| Crystal | Symmetry | Case | Functional | Result |
|---|---|---|---|---|
| NaSrIn3P4 | P-43m | +1% biaxial strain in the (001) plane | PET-OMAD-S+D3(BJ) (machine-learned potential) | strain energy 1.210 meV per atom; average in-plane normal stress (+ tensile, − compressive) 0.717 GPa |
| beta-Li2SO4 | P21/c | -0.75% uniaxial strain along [010] | r2SCAN | strain energy 0.130 meV per atom; σ_uniaxial (tensile > 0) -0.447 GPa |